[DFT-LDA] Re2AlB2 [Cmmm], (110) surface, 11.7 Å film: surface energy = 3.2 J/m2
[DFT (PBEsol)] monoclinic ordered ScSbSe0.5Te2.5(010) slab [No. 8], t_film = 6.0 Å: surface energy = 0.6 J/m2
[DFT (PBE)] Ni2GaSb [Pmn21], (100) surface, 3.7 Å film (remark: doubtful: it includes the strain energy of another functional's geometry): surface energy = 0.9 J/m2
[DFT-LDA] tetragonal ordered In0.25Al0.75As(100) slab [No. 139], t_film = 5.4 Å (remark: doubtful: it includes the strain energy of another functional's geometry): surface energy = 0.5 J/m2
[DFT-LDA] trigonal Ge5Si2C(11-20) slab [No. 156], t_film = 3.8 Å: surface energy = 0.8 J/m2
[DFT (PBEsol)] NaCl-type CsCl(110) slab, t_film = 7.5 Å (remark: doubtful: it includes the strain energy of another functional's geometry): surface energy = 0.2 J/m2
[DFT (PBE)] Y2HfSiO7 [Cm], (010) surface, 13.8 Å film (remark: doubtful: it includes the strain energy of another functional's geometry): surface energy = 1.1 J/m2
[PET-MAD-S 1.6 (machine-learned potential)] hexagonal NbNaSeS(11-20) slab [No. 187], t_film = 8.5 Å: surface energy = 1.1 J/m2
[DFT (PBEsol)] rhombohedral ordered PbTe0.5S0.5(11-20) slab [No. 166], t_film = 4.4 Å: surface energy = 0.3 J/m2
[PET-MAD-S 1.6 (machine-learned potential)] orthorhombic SnCdO3(001) slab, t_film = 8.3 Å: surface energy = 1.4 J/m2
[DFT (PBE)] clinoenstatite-type MgGeO3(001) slab, t_film = 7.7 Å: surface energy = 1.2 J/m2
[DFT (PBEsol)] monoclinic Al6As2PSb3(010) slab [No. 8], t_film = 6.2 Å: surface energy = 0.7 J/m2